First-principles data

[HSE06] monoclinic ThB4O8 in C2/c, No. 15, temperature: 50: isotropic average of κ_l at 50 K in the absence of isotopic disorder (HSE06 Boltzmann transport calculation) = 144.47 W/(m·K), 4ph share of the total scattering rate of heat-carrying phonons at 50 K (HSE06 phonon BTE) = 1.2 %, phonon MFP at 50% of cumulative κ_L at 50 K from the HSE06 Boltzmann transport equation = 3291.6 nm
[r²SCAN] PtSbSe in P213, (100) surface: surface energy σ = 0.41 J/m²